Simulation summary

At the r2SCAN level, the F-O pair (F off-centre on a vacant Ru site and interstitial O) in Ru (P63/mmc) (96-site supercell, 3.32 Å apart, sharing no host neighbours, F beside 3 Ru, O beside 4 Ru) shows a shortest oxygen-ruthenium distance of 1.87 Å.